DFT results

wurtzite CdS [P63mc], Gd on Cd's site; DD-RSH-CAM; distance from the Gd atom to its nearest neighbour, S (charge +1) 2.64 Å; displacement of the Gd atom from the lattice site (charge +1) 0.08 Å